Computed values

HSEsol+SOC gives a (100) slab of Cs1 F7 H1 I1 [P-1, No. 2] (10.2 Å thick) an ionization potential of 8.56 eV.